First-principles data

* Cu$_{2}$MnPbTe$_{4}$ (#121), P = 4 GPa: PBEsol magnetic moment per atom 0.45 μB/atom
* RuCoNi$_{2}$ (#9): r2SCAN magnetic moment per atom 1.01 μB/atom
* NaNi$_{3}$F$_{7}$ (#74): r2SCAN magnetic moment per atom 0.00 μB/atom
* PtMn3 (Pm-3m), on the lattice of PtNi3: PBEsol magnetic moment per atom 0.42 μB/atom
* CsMnP (#129), ferromagnetically ordered: PW91 magnetic moment per atom 0.55 μB/atom
* EuRh$_{8}$CoSi$_{2}$ (#141): PBE+U magnetic moment per atom 0.40 μB/atom
* BaMnF4 (Cmc21): optB88-vdW magnetic moment per atom 0.83 μB/atom
* Au2CoSiO4 (Pc): r2SCAN magnetic moment per atom 0.38 μB/atom